| formula | space group | case | theory | remark | result |
|---|---|---|---|---|---|
| rhombohedral VNi2Si3 | R3m | point defect As_Si (site 2 of 3), on 1 of 12 sublattice sites | PBEsol | - | ΔE_sub 0.77 eV |
| monoclinic In2GaP2As | Cm | (010) surface plane, slab thickness = 6.1 Å | PET-OMAD-S+D3(BJ) (machine-learned potential) | - | surface energy γ 0.96 J m-2 |
| tetragonal VW | P4/nmm | (001) surface plane, slab thickness = 12.2 Å | rev-vdW-DF2 | - | density of states N(E) averaged over approximately EF ± 0.2 eV 1.323 states/eV per atom |
| Mo2S3Se | R3m | P substituting for Se (site 1 of 2), 1 in 6 | LDA | doubtful: it includes the strain energy of another functional's geometry | ΔE_sub 1.14 eV |
| rhombohedral InTeS2 | R-3m | (11-20) surface plane, slab thickness = 3.8 Å | HSE06 | doubtful | calculated minimum direct energy gap 0.651 eV |
| triclinic Sr7CaNi4 | P1 | - | HSE06 | doubtful: it includes the strain energy of another functional's geometry | formation energy 0.00 eV/atom |
| orthorhombic Cd2HgO3 | Imm2 | (010) surface plane, slab thickness = 5.4 Å | PBEsol | - | surface energy γ 0.80 J m-2 |
| orthorhombic PbCd4Te5 | Imm2 | (100) surface plane, slab thickness = 4.6 Å | HSE12 | - | E_vac − E_VBM 6.02 eV |
| tetragonal HfAsP | P4/nmm | (100) surface plane, slab thickness = 14.3 Å | SevenNet-l3i5 (machine-learned potential) | - | surface energy γ 1.46 J m-2 |
| trigonal Nb2W3Mo4 | P-3m1 | (11-20) surface plane, slab thickness = 8.9 Å | HSEsol | - | density of states N(E) averaged over approximately EF ± 0.2 eV 0.530 states/eV per atom |
| tetragonal W3Mo4 | I4/mmm | - | HISS | - | density of states N(E) averaged over approximately EF ± 0.4 eV 0.356 states/eV per atom |
| tetragonal Co4Pt3 | I4/mmm | (001) surface plane, slab thickness = 12.5 Å | r2SCAN | - | net magnetic moment μ 1.27 μB/atom |
| FeCo3Ga2 | P4/mmm | (110) surface, 4.0 Å film | r2SCAN | - | net magnetic moment μ 1.26 μB/atom |
| ZrSnO4 | C2/c | (001) surface, 5.7 Å film | PBEsol | - | surface energy γ 1.54 J m-2 |
| NbMo7 | R-3m | neutral Mo vacancy (site 3 of 3), 32-atom cell, Mo-rich | LDA | doubtful: it includes the strain energy of another functional's geometry | formation enthalpy 3.83 eV |
| orthorhombic Ti3IrO | Cmcm | (110) surface plane, slab thickness = 5.7 Å | PBEsol | doubtful: the cells may differ in a second way, such as a distortion that only some of them made, so their differences needn't come from the stated change | work function Φ 3.08 eV |